First-principles data

## KCa7V8O16 (space group C2, no. 5)
DFT-HSE06 results
largest local moment: 2.23 μ_B
magnetization: 0.16 T
ferromagnetic stabilization energy relative to the lowest competing magnetic order: -115 meV per magnetic atom

## Mg24Ni7CoO32 (space group Pm-3m, no. 221)
r²SCAN+U results
largest local moment: 2.56 μ_B
magnetization: 0.02 T
ferromagnetic stabilization energy relative to the lowest competing magnetic order: -134 meV per magnetic atom